Computed values

Task: estimate the DFT-LDA result for In4S3Te3 (C2/m, No. 12).
Answer: near-Fermi-level density of states (DOS, window half-width ≈ 0.2 eV) 0.160 states/eV per atom